First-principles data

crystal & symmetry & case & functional & remark & surface energy γ [J/m2] \\
\hline
tetragonal InLiO & P4/mmm & (110) surface, 6.4 Å thick & DFT (PBEsol) & doubtful: it includes the strain energy of another functional's geometry & 0.56 \\
tetragonal NbN & I4$_{1}$md & (110) surface, 5.1 Å thick & DFT (r2SCAN) & - & 2.95 \\
orthorhombic ordered Mg$_{0.25}$Cd$_{0.75}$O & Amm2 & (010) surface, 12.9 Å thick & DFT (PBEsol) & - & 0.78 \\
rhombohedral VTiCN & R3m & (11$\bar{2}$0) surface, 7.3 Å thick & PET-OMat-S (machine-learned potential) & - & 2.56 \\
hexagonal WN & P6$_{3}$/mmc & (10$\bar{1}$0) surface, 4.9 Å thick & MACE-MPA-0 (machine-learned potential) & - & 1.01 \\
ScMn$_{2}$ Laves phase & - & (10$\bar{1}$0) surface, 4.2 Å thick & DFT (PBEsol) & doubtful & 2.23 \\
D0a MoNi$_{3}$ & - & (100) surface, 4.2 Å thick & DFT (r2SCAN) & doubtful: it includes the strain energy of another functional's geometry & 2.39 \\
orthorhombic Mn$_{2}$Ru$_{3}$ & Immm & (001) surface, 13.3 Å thick & DFT (PBE) & not the ground state & 2.72 \\
orthorhombic ordered PtGe$_{0.5}$Si$_{0.5}$ & Pmn2$_{1}$ & (100) surface, 5.4 Å thick & DFT (PBEsol) & - & 1.52 \\
orthorhombic CoNiGeSi & Pmc2$_{1}$ & (010) surface, 5.8 Å thick & DFT (r2SCAN) & doubtful: it includes the strain energy of another functional's geometry & 2.32 \\
Cu2InAlO4 & P-3m1 & (11-20) surface, 7.7 Å film & DFT (PBEsol) & - & 0.86 \\
fluorite-type PtGa2 & Fm-3m & (110) surface, 10.5 Å film & PET-MAD-S 1.6 (machine-learned potential) & - & 1.07 \\
hexagonal Al$_{2}$CO & P$\bar{6}$m2 & (11$\bar{2}$0) surface, 8.6 Å thick & DFT (PBEsol) & - & 1.34 \\
cubic CsO4Cl & F-43m & (001) surface, 12.1 Å film & MACE-MPA-0 (machine-learned potential) & - & 0.07 \\
rhombohedral PbSiGe$_{2}$ & R3m & (11$\bar{2}$0) surface, 4.2 Å thick & DFT (PBE) & - & 0.51 \\
trigonal LiCuCl$_{2}$ & P3m1 & (11$\bar{2}$0) surface, 3.9 Å thick & PET-OMAD-S (machine-learned potential) & - & 0.16 \\